First-principles data

| Crystal | Space group | measured | Functional | Result |
|---|---|---|---|---|
| HfZrC$_{2}$ | P4/mmm | - | r2SCAN meta-GGA | elastic stiffness coefficient c$_{33}$ 495.4 GPa; elastic stiffness coefficient c$_{44}$ 176.5 GPa; VRH Poisson's ratio 0.195; speed of sound (longitudinal, polycrystalline) 7.100 km s⁻¹; polycrystalline transverse sound velocity 4.371 km s⁻¹; Debye temperature from elastic constants 614.1 K |
| MoIn$_{2}$O$_{6}$ | P-31m | - | DFT (PBEsol) | elastic stiffness coefficient c$_{33}$ 266.3 GPa; elastic stiffness coefficient c$_{44}$ 113.6 GPa; VRH Poisson's ratio 0.295; speed of sound (longitudinal, polycrystalline) 6.976 km s⁻¹; polycrystalline transverse sound velocity 3.761 km s⁻¹; Debye temperature from elastic constants 548.6 K |
| GeBi$_{2}$Sb$_{2}$Te$_{7}$ | P-3m1 | - | DFT-LDA | elastic stiffness coefficient c$_{33}$ 59.01 GPa; elastic stiffness coefficient c$_{44}$ 40.66 GPa |
| ZnCd$_{2}$S$_{2}$Se | P3m1 | - | DFT (PBE) | elastic stiffness coefficient c$_{33}$ 98.56 GPa; elastic stiffness coefficient c$_{44}$ 16.95 GPa; VRH Poisson's ratio 0.339; speed of sound (longitudinal, polycrystalline) 4.072 km s⁻¹; polycrystalline transverse sound velocity 2.010 km s⁻¹; Debye temperature from elastic constants 229.0 K |
| NbW2MoS8 | P3m1 | - | GFN1-xTB (tight binding) | elastic stiffness coefficient c$_{33}$ 88.73 GPa; elastic stiffness coefficient c$_{44}$ 2.79 GPa; VRH Poisson's ratio 0.333 |
| HfMg$_{2}$SiO$_{6}$ | R3 | - | r²SCAN+D3(BJ) | elastic stiffness coefficient c$_{33}$ 247.5 GPa; elastic stiffness coefficient c$_{44}$ 94.23 GPa; VRH Poisson's ratio 0.251; speed of sound (longitudinal, polycrystalline) 7.255 km s⁻¹; polycrystalline transverse sound velocity 4.185 km s⁻¹; Debye temperature from elastic constants 645.9 K |
| wurtzite CdTe | - | CdTe (F-43m): Poisson's ratio 0.4; CdTe (cubic, F-43m): Debye temperature 162 K (300 K); CdTe (zincblende, F-43m): longitudinal speed of sound 3.4 km/s (300 K), transverse speed of sound 1.7 km/s (300 K) | r²SCAN+D3(BJ) | elastic stiffness coefficient c$_{33}$ 72.01 GPa; elastic stiffness coefficient c$_{44}$ 11.22 GPa; VRH Poisson's ratio 0.356; speed of sound (longitudinal, polycrystalline) 3.231 km s⁻¹; polycrystalline transverse sound velocity 1.526 km s⁻¹; Debye temperature from elastic constants 156.8 K |
| SiC | P-6m2 | SiC (adamantine): Debye temperature 1185 K (single crystal); SiC (phase not stated): Poisson's ratio 0.17 (single crystal), longitudinal speed of sound 12 km/s (ceramic, 298 K, hot-pressed), transverse speed of sound 7.27 km/s (approximate) | DFT (PBE) | elastic stiffness coefficient c$_{33}$ 514.9 GPa; elastic stiffness coefficient c$_{44}$ 105.8 GPa; VRH Poisson's ratio 0.177; speed of sound (longitudinal, polycrystalline) 11.57 km s⁻¹; polycrystalline transverse sound velocity 7.250 km s⁻¹; Debye temperature from elastic constants 1066 K |
| GaIn$_{2}$ScO$_{6}$ | P-6m2 | - | DFT (PBE) | elastic stiffness coefficient c$_{33}$ 243.3 GPa; elastic stiffness coefficient c$_{44}$ 72.50 GPa; VRH Poisson's ratio 0.322; speed of sound (longitudinal, polycrystalline) 6.488 km s⁻¹; polycrystalline transverse sound velocity 3.327 km s⁻¹; Debye temperature from elastic constants 477.0 K |
| wurtzite CuCl | P63mc | CuCl (sphalerite, F-43m): Debye temperature 240 K (300 K); CuCl (zincblende, F-43m): Poisson's ratio 0.396 (Hill average from single-crystal stiffnesses, ultrasonic pulse), longitudinal speed of sound 3.512 km/s (Hill average from single-crystal stiffnesses, ultrasonic pulse), transverse speed of sound 1.456 km/s (Hill average from single-crystal stiffnesses, ultrasonic pulse) | GFN1-xTB (tight binding) | elastic stiffness coefficient c$_{33}$ 87.25 GPa; elastic stiffness coefficient c$_{44}$ 10.57 GPa; VRH Poisson's ratio 0.403; speed of sound (longitudinal, polycrystalline) 4.388 km s⁻¹; polycrystalline transverse sound velocity 1.770 km s⁻¹; Debye temperature from elastic constants 216.6 K |
| GaIn$_{2}$P$_{2}$As | P3m1 | - | DFT (PBEsol) | elastic stiffness coefficient c$_{33}$ 131.7 GPa; elastic stiffness coefficient c$_{44}$ 30.62 GPa; VRH Poisson's ratio 0.278; hardness (Vickers, empirical estimate) 5.273 GPa; speed of sound (longitudinal, polycrystalline) 4.799 km s⁻¹; polycrystalline transverse sound velocity 2.662 km s⁻¹ |
| GaYN$_{2}$ | P3m1 | - | DFT (PBEsol) | elastic stiffness coefficient c$_{33}$ 180.2 GPa; elastic stiffness coefficient c$_{44}$ 29.88 GPa; VRH Poisson's ratio 0.368; speed of sound (longitudinal, polycrystalline) 5.798 km s⁻¹; polycrystalline transverse sound velocity 2.650 km s⁻¹; Debye temperature from elastic constants 363.8 K |